PBEsol predicts that interstitial O at the coincidence interface of B20 CoSi(001) with Ti(0001) (one solute atom per 1.15 nm², matched at 6:15 surface cells, rotated by 0°, Ti strained by 3.4% and -0.5%) (remark: the same calculation in r2SCAN missed its lab check; an idealized interface, with no sites tried inside the Ti; the partner has distorted; the interface was relaxed in a higher electronic state; the conductor would break within itself first) has a ΔW_sep per solute atom (Rice-Wang), solute on the Ti fracture surface, negative for embrittlement of -1.24 eV.
RPBE gives substitutional Zn on the Sc site at the Σ5 (210)[001] symmetric tilt grain boundary in L1₂-ordered Al₃Sc (one solute atom per 1.12 nm²) (remark: not checked against measurements) an effect of solute on work of separation, per solute atom, Rice-Wang (positive = cohesion-enhancing, negative = embrittling), without solute rearrangement to other surface sites of -0.10 eV.
RPBE predicts that S-doped Σ3 (111)[1-10] symmetric tilt grain boundary of fcc Rh (one solute atom per 0.75 nm²) (remark: only its sign in r2SCAN was checked against measurements) has a Rice-Wang strengthening energy per solute atom (positive = strengthening, negative = embrittling), solute in its most stable site on either fracture surface of -3.25 eV.
RPBE predicts that nitrogen solute at the Σ7 CSL symmetric tilt boundary (321)[-111] in fcc iridium (one solute atom per 0.83 nm²) (remark: only its sign in r2SCAN was checked against measurements) has an effect of solute on work of separation, per solute atom, Rice-Wang (positive = cohesion-enhancing, negative = embrittling), without solute rearrangement to other surface sites of -2.21 eV.